{"formula": "Zn5Cd2Cu2GeS10", "sg": "C2", "xc": "r2SCAN+rVV10", "K0 [GPa]": 78}
{"formula": "YMg5", "sg": "P21/m", "case": "(001) surface", "xc": "r2SCAN meta-GGA", "specific surface energy [J/m²]": 0.8}
{"formula": "Rh4Zr8B19", "sg": "P-3m1", "xc": "r2SCAN meta-GGA", "elastic shear modulus [GPa]": 176, "E-modulus [GPa]": 425}
{"formula": "(20-1) AlSc14GdBa16O40 surface", "sg": "Pm", "xc": "r2SCAN meta-GGA", "specific surface energy [J/m²]": 0.8}